First-principles data

Q: What does DFT (LDA) give for monoclinic (P21/c) HfO2 with Y on 12.5% of the cation sites and compensating vacancies on 3.12% of the O sites, with the dopants filling adjacent cation planes in turn, normal to the polar phase's b axis (stress-free, Hf28Y4O62 cell)?
A: The shortest edge of the pseudocubic cell is 5.103 Å, the middle edge of the pseudocubic cell is 5.160 Å and the longest edge of the pseudocubic cell is 5.231 Å.

Q: What does DFT (r2SCAN) give for interstitial H near the Ge(111)/GeO$_{2}$ interface (1.2 Å into the amorphous GeO2 from interface 1, bonded to 1 O at charge +1, bonded to 1 O at charge -1, Fermi level at the VBM of Ge, against H2 molecules) (remark: one site in one model; the H stays a proton, with its electrons on the stack's own atoms; not checked against measurements)?
A: The formation energy (charge 0) is 0.52 eV and the formation energy (charge -1) is 0.73 eV.

Task: estimate the HSE06 on r2SCAN geometries result for a Zn atom (bonded to 4 O; 3.98 Å from the defect) at interstitial H (charge -1; as H on metal; nearest metals Zn at 1.7 Å, Zn at 1.7 Å, Zn at 2.8 Å, Zn at 3.1 Å and Ga at 3.2 Å) in amorphous Ga-Zn oxide (Ga:Zn = 1:1) (remark: such values missed their lab check; a learned potential made the glass; usually not the lowest form at this charge; the sign means little, as η is near 1).
Answer: quadrupole coupling C_Q of ⁶⁷Zn 18.2 MHz

Task: estimate the r2SCAN+rVV10 result for initially bare Ag(111), after adsorbing 27.8 F per nm² (0.86 nm² cell) (remark: a rebuilt layer, which a real surface needn't reach).
Answer: mean Bader charge (added F bonded to 5 Ag, with at least one of those over 0.6 Å above it) -0.72 e and mean F-Ag bond length (added F bonded to 5 Ag, with at least one of those over 0.6 Å above it) 2.408 Å

Q: What does r2SCAN-D4/SMD//B3LYP-D4 with 12 explicit outer waters give for the aqueous equilibrium [Co(NH2OH)2(H2O)4]²⁺ + NH2OH ⇌ [Co(NH2OH)3(H2O)3]²⁺ + H2O (ligand, in any protonation state: hydroxylamine) (remark: the same calculation in ωB97M-V/SMD missed its lab check; the method's mean absolute error on like measurements is 2.9 log units)?
A: The log10 of the binding constant at 25 °C is 3.1.

Task: estimate the DFT-PBEsol result for the band of the rock of CH3 bonded to C (mixed with the twist of CH2 bonded to C and Zn; the higher in wavenumber of 2 such; one mode per cell) at the reacting site before the step O-H* + O-ZnEt* → (O)2Zn* + C2H6 (earlier: ZnEt2 binds at O-H and loses Et as C2H6) on a-InGaZnO$_{4}$ (6.9 OH/nm²) (1.2 nm² per periodic cell) (remark: not checked against measurements; one small patch, and a learned potential made the glass; rough, from few k-points).
Answer: infrared intensity (per cell, summed over both in-plane directions) 2.8 km/mol

Task: estimate the DFT-PBEsol result for an isolated Co adatom on 2 ML of pseudomorphic Mo on Ru(0001) (remark: the same calculation in r2SCAN+rVV10 missed its lab check on metal adatoms; functionals disagree on its spin; the added element's arrangement is assumed).
Answer: adsorption energy from the free atom (negative if bound) -5.028 eV

Q: What does r2SCAN on HSE06 geometries give for the Cl$_{C}$–F$_{i}$ center in 4H-SiC (4H polytype, charge +1, spin 1/2, on the hexagonal site of C, about C1 symmetry, nucleus: F with 1 Si at 1.75 Å, part of the defect, 2.81 Å from the atom with the most spin) (remark: in a test radical the isotropic part was over 25% off the all-electron value)?
A: The isotropic ¹⁹F hyperfine coupling a is -0.97 MHz and the axial ¹⁹F hyperfine coupling b (A∥ = a + 2b) is 1.54 MHz.

Q: What does DFT (r2SCAN) give for W_Au at the (111) CTB in Au in Fm$\bar{3}$m?
A: The magnetic moment of W (on the site nearest the fault plane) is 1.33 μB and the magnetic moment of W (far from the fault) is 1.22 μB.

Q: What does rev-vdW-DF2 give for an ordered monolayer of the phosphonic acid C7H9O3P (R-PO(OH)2 → RPO3H* + H*, R = benzyl, H* on a surface anion) on bare m-ZrO$_{2}$($\bar{1}$11) surface (remark: this kind of calculation missed its lab check; at one density or more, a proton has passed between the heads, so the equation gives their average form; at one density or more, protons moved, so the layer isn't quite the equation's product)?
A: The packing density with the lowest energy per molecule (out of 2.25 and 4.51) is 2.25 molecules/nm².

Task: estimate the harmonic transition-state theory on r2SCAN+rVV10//rev-vdW-DF2 result for the reaction Si3H8* → SiH3SiHSiH3* + H* on Si-terminated C54-TiSi2(111) precovered with 5.9 I per nm² (1.36 nm² cell) (remark: the same calculation in rev-vdW-DF2 missed its lab check on clean surfaces' barriers; the surface itself rearranges; the layer rearranges into a higher form than its reference, and a lower one may exist; the layer has a lower arrangement that the search missed).
Answer: log10 of the backward rate constant in s⁻¹ (300 °C, per site at unit coverages) 3.9

Q: What does DFT (r2SCAN) give for a periodically ordered alloy containing 1 B_N per 8 N lattice sites in TiN in Fm$\bar{3}$m (neutral Ti8N7B cell of symmetry Fm-3m, in tension along [100], other stresses relaxed)?
A: The strain energy (at 15% tensile strain) is 195.1 meV/atom, the strain energy (at 17.5% tensile strain) is 239.5 meV/atom and the strain energy (at 20% tensile strain) is 282.7 meV/atom.

Task: estimate the r2SCAN with a full core hole result for an O atom (neighbours Ga at 1.85 Å (which has 5 O), Ga at 1.93 Å (5 O), In at 2.11 Å (5 O)) in amorphous mixed oxide of indium, gallium and zinc in the atomic proportions 1:4:1 (non-defective cell, melt-quench realization 7, spectrum broadened by 1 eV, photon energies calibrated using the experimental ZnO peak) (remark: such values missed their lab check; a learned potential made the glass).
Answer: onset of the O K-edge absorption (where the cross-section reaches 0.25 Mb) 532.06 eV, centroid of the O K-edge absorption (over 528 to 548 eV) 538.61 eV, peak energy of the O K-edge absorption (1st of 3 peaks) 534.9 eV, peak energy of the O K-edge absorption (2nd of 3 peaks) 536.8 eV and peak energy of the O K-edge absorption (3rd of 3 peaks) 543.8 eV

Task: estimate the LAK ΔSCF on r2SCAN geometries result for a Ga atom (with a share of the trapped electrons; neighbours O at 1.89, 1.90 and 1.93 Å; nearest metal Ga at 2.52 Å; 4.05 Å from the defect) at an O vacancy holding one H (charge -1; as H on metal; the missing O was bonded to 3 Ga; nearest metals Ga at 2.0 Å, Ga at 2.0 Å, Ga at 2.6 Å, Ga at 2.7 Å and Ga at 3.0 Å) in Ga$_{2}$O$_{3}$ in the amorphous phase (remark: not checked against measurements; a learned potential made the glass; metals trap two of the electrons; without the cell's charged background, about 0.2 eV higher per unit of positive charge).
Answer: core-level Ga 2p binding-energy shift (relative to its element's mean in the defect-free film) -0.74 eV

Task: estimate the HISS result for C$_{La}$ in hexagonal La$_{2}$O$_{3}$ in P$\bar{3}$m1 (total magnetization (μB): 1 for q = -2, 2 for q = -3, metastable minimum for q = -2) (remark: one charge is never the lowest (negative U); the same atoms are lower as another defect; one vibration describes it poorly; such values missed their lab check).
Answer: Huang Rhys factor (charge -2, from the geometry of charge -3) 41, effective phonon energy (charge -2, along the -2/-3 configuration coordinate) 30 meV, Huang Rhys factor (charge -3, from the geometry of charge -2) 31 and effective phonon energy (charge -3, along the -2/-3 configuration coordinate) 39 meV

Task: estimate the hybrid DFT (HSE06) result for a Si vacancy near the interface of pseudomorphic Ge on Si(001) (2.1 Å into the Si from interface 1, at a site bonded to 4 Si) (remark: one site in one model; the defect moves or rebonds away from this site).
Answer: net spin moment (charge state -1) 1 μB, shortest distance across the vacancy, Si-Si (charge state -1) 2.35 Å and largest Hirshfeld spin of one atom, on Si (charge state -1) 0.21 μB

Q: What does LAK on r2SCAN geometries give for heavily arsenic-doped SnO$_{2}$ (P42/mnm) with 2.08% tin-site substitution (5.7×10²⁰ cm⁻³) (regularly spaced neutral dopants, constrained to the pristine r2SCAN cell, no SO coupling) (remark: the same calculation in HSE06 missed its lab check)?
A: The optical effective mass along c (undoped host with as many electrons in rigid bands) is 0.309 m_e and the optical effective mass perpendicular to c (undoped host with as many electrons in rigid bands) is 0.376 m_e.

Q: What does r2SCAN+rVV10 give for yttrium and molybdenum co-doped tetragonal-phase ZrO$_{2}$ (P42/nmc), at 6.25% and 3.12% of cation sites, respectively (fully relaxed Zr$_{29}$Y$_{2}$MoO$_{64}$ supercell, one special quasi-random structure) (remark: this method missed its lab check)?
A: The mean static permittivity (at fixed strain) is 38.1, the lowest principal static permittivity (at fixed strain) is 21.9, the middle principal static permittivity (at fixed strain) is 43.8 and the highest principal static permittivity (at fixed strain) is 48.7.

Q: What does G₀W₀@r2SCAN + r2SCAN relaxation energies give for H on S's site in Zn4SeS3 in P-43m (an ordered alloy) (remark: the host's gap may be too narrow; not converged with the cell's size; not checked against measurements)?
A: The transition level above valence band (+1/-1) is 2.48 eV.

Q: What does DFT (r2SCAN) give for Co on In's site in InAl3As4 in P-43m (an ordered alloy) (remark: this charge state isn't settled)?
A: The distance from the Co atom to its nearest neighbour, As (charge 0) is 2.37 Å and the displacement of the Co atom from the lattice site (charge 0) is 0.01 Å.

Q: What does r2SCAN ΔSCF on HSE06 geometries give for a Si atom (bonded to 3 C at 1.82 to 1.84 Å; 2.1 Å from the defect's centre; 6.9 Å into the 4H-SiC from the interface) at a C vacancy (charge +2; 6.9 Å into the 4H-SiC from the interface) in a stack of SiO$_{2}$/4H-SiC(11$\bar{2}$0) interface (remark: atoms' shifts narrowly missed their lab check; one small model of the interface; the frozen core made Si's shifts 12% too large in test molecules)?
A: The core-level Si 2p binding-energy shift (relative to the same atom without the defect) is 1.01 eV.

Q: What does rev-vdW-DF2 give for a single V adatom on bare RuAl(110) (remark: the same calculation in r2SCAN+rVV10 missed its lab check on barriers; a lower route may have been missed; functionals disagree on its spin)?
A: The hopping diffusion barrier in the easiest direction is 1.272 eV and the hopping diffusion barrier in the second easiest direction is 1.322 eV.

Q: What does HSE06 on r2SCAN geometries give for an In atom (bonded to 5 O; 3.04 Å from the defect) at interstitial H (charge -1; as H on metal; nearest metals In at 1.7 Å, Ga at 2.6 Å, In at 2.8 Å, In at 3.0 Å and In at 3.4 Å) in amorphous In-Ga oxide (In:Ga = 2:1) (remark: such values missed their lab check, which had only other elements; a learned potential made the glass; usually not the lowest form at this charge; includes a lasting rearrangement of the glass)?
A: The quadrupole coupling C_Q of ¹¹⁵In is -236 MHz.

Task: estimate the rev-vdW-DF2 result for the band of the bend of OH bonded to Hf and Si (mixed with the Si-O stretch of OH bonded to Si; bend of OH bonded to Si; the higher in wavenumber of 2 such; 2 modes per cell) at the reacting site before the step Hf-O-H* + InMe3 → Hf-O-InMe2* + CH4 (earlier: HfCl4 binds at O-H and loses Cl as HCl, then H2O replaces the grafted group's Cl with OH, releasing HCl (three times)) on (101) surface of α-cristobalite SiO$_{2}$ with 4.9 Q³ silanols/nm² (1.6 nm² per periodic cell) (remark: not checked against measurements).
Answer: infrared intensity (per cell, field normal to the surface) 16 km/mol